We ran DFT-PBEsol on FeCo3Ag in Cmcm and found that its computed VBM–CBM gap is 0.00 eV.
When TlNa2AgO2 in I4/mmm is calculated with DFT-PBEsol, the min. optical phonon freq. at Γ (imag. as negative) is -62.58 cm^-1.